Calculated properties

- Ni at the Σ5 (210)[001] symmetric tilt grain boundary in fcc Al, 1.12 at/nm² of solute: RPBE (remark: the same calculation in r2SCAN missed its lab check) minimum segregation energy over all sites, relative to the most stable bulk Al site (negative if bound) -0.85 eV